DFT results

Crystal & System & Functional & Remark & Result \\
\hline
two-atom system of uncharged Si and Ga in free space & lowest-lying state found, rV(r)/(Z_1Z_2) in atomic units & scalar-relativistic r2SCAN & not checked against measurements & screening function (1.1 Å apart) 0.00742; screening function (1.2 Å apart) 0.00535; screening function (1.3 Å apart) 0.00380; screening function (1.4 Å apart) 0.00261; screening function (1.5 Å apart) 0.00168; screening function (1.6 Å apart) 0.000974 \\
an isolated pair of neutral B and Cu atoms & lowest electronic state found, the interaction energy over the bare nuclei's repulsion & scalar-relativistic r2SCAN & not checked against measurements & screening function (0.35 Å apart) 0.137; screening function (0.4 Å apart) 0.112; screening function (0.45 Å apart) 0.0924; screening function (0.5 Å apart) 0.0753; screening function (0.6 Å apart) 0.0486; screening function (0.7 Å apart) 0.0310 \\
two-atom system of uncharged Ge and Pb in free space & lowest-lying state found, rV(r)/(Z_1Z_2) in atomic units & scalar-relativistic r2SCAN & not checked against measurements; lacks spin-orbit coupling, which matters here & screening function (1.8 Å apart) 0.000201; screening function (2 Å apart) 1.58e-05; screening function (2.2 Å apart) -9.61e-05; screening function (2.4 Å apart) -0.000147 \\
two-atom system of uncharged Zn and Ga in free space & lowest-lying state found, rV(r)/(Z_1Z_2) in atomic units & scalar-relativistic r2SCAN & not checked against measurements & screening function (0.25 Å apart) 0.179; screening function (0.3 Å apart) 0.140; screening function (0.35 Å apart) 0.110; screening function (0.4 Å apart) 0.0848; screening function (0.45 Å apart) 0.0668; screening function (0.5 Å apart) 0.0539 \\